DFT results

With PET-MAD-S 1.6 (machine-learned potential), we obtain for Pt$_3$Cs$_2$Te$_4$ [Fmmm] (remark: without LO-TO splitting) an ω$_{max}$(Γ) of 180 1/cm.